DFT results

When the reaction AlBr2* → AlBr* + Br* on Al-terminated Al3Ta(110) is calculated with harmonic transition-state theory on optB88-vdW//rev-vdW-DF2 (remark: the same calculation in rev-vdW-DF2 missed its lab check on barriers; the surface itself rearranges), the common logarithm of the rate constant of the back reaction in s⁻¹ per site, at 300 °C and unit coverages is 11.0.
When loss of one H atom from adsorbed CHNH to the surface, forming HCN* and H*, on Si-terminated MoSi2(112) in the tetragonal phase is calculated with harmonic transition-state theory on r2SCAN+rVV10//rev-vdW-DF2 (remark: the same calculation in rev-vdW-DF2 missed its lab check on barriers; the surface itself rearranges), the common logarithm of the rate constant of the back reaction in s⁻¹ per site, at 300 °C and unit coverages is -0.1.
We ran harmonic transition-state theory on RPBE//rev-vdW-DF2 on the reaction NbCp(CO)4* → Nb(cyclo[CCHCHCHCH])(CO)4* + H* on Si-terminated NbSi2(10-12) (remark: the surface itself rearranges; the barrier may be far too high, as the path may not begin at the reactant's lowest pose; only an estimate, as no saddle converged) and found that its common logarithm of the rate constant of the back reaction in s⁻¹ per site, at 300 °C and unit coverages is 4.4 and its log10 of the reactive sticking probability at 300 °C is -22.6.
We ran harmonic transition-state theory on rev-vdW-DF2 on the surface reaction HCl* + O* → OH* + Cl* on the Mo(321) surface (remark: this method missed its lab check on barriers; no saddle was found on the path) and found that its common logarithm of the rate constant of the back reaction in s⁻¹ per site, at 300 °C and unit coverages is -3.0.
When the elementary step AlH(CH3)2Cl(ads) + Cu(ads) → AlH(CH3)Cl(ads) + Cu(CH3)(ads) on θ-CuAl2(001) with Al termination is calculated with harmonic transition-state theory on optB88-vdW//rev-vdW-DF2 (remark: the same calculation in rev-vdW-DF2 missed its lab check on barriers; further bonds break past the saddle), the common logarithm of the rate constant of the back reaction in s⁻¹ per site, at 300 °C and unit coverages is 3.9.
We ran harmonic transition-state theory on r2SCAN+rVV10//rev-vdW-DF2 on CoH(PF2)(PF3)* → CoH(PF2)* + PF3* on Al/Co-terminated CoAl(110) (remark: the same calculation in rev-vdW-DF2 missed its lab check on barriers; the energy of spin polarization is rev-vdW-DF2's; an earlier saddle may be higher; the slab's lower magnetic state isn't used) and found that its common logarithm of the rate constant of the back reaction in s⁻¹ per site, at 300 °C and unit coverages is 5.5.
When the Si2H6* + F* -> SiH3SiH2* + HF* step on the Si-terminated Mo5Si3(110) slab is calculated with harmonic transition-state theory on r2SCAN+rVV10//rev-vdW-DF2 (remark: the same calculation in rev-vdW-DF2 missed its lab check on barriers; an earlier saddle may be higher; a reactant or product has no intact minimum), the common logarithm of the rate constant of the back reaction in s⁻¹ per site, at 300 °C and unit coverages is 6.8.
We ran harmonic transition-state theory on rev-vdW-DF2 on the reaction Ir(acac)(CO)2* → Ir(CH3C(O)CHC(CH2)O)(CO)2* + H* on Si-terminated IrSi(011) (axes b < a < c) (acac: acetylacetonate) (remark: this method missed its lab check on barriers; a bond is so stretched that an adsorbate may be little more than its pieces) and found that its common logarithm of the rate constant of the back reaction in s⁻¹ per site, at 300 °C and unit coverages is 5.7.